Computed values

Task: estimate the PET-OMat-S+D3(BJ) (machine-learned potential) result for ScGaAlInN$_4$ [Pm].
Answer: ΔE$_{mix}$ vs. Pm ScGaAl$_2$N$_4$ and Pm ScGaIn$_2$N$_4$ 50.69 meV per atom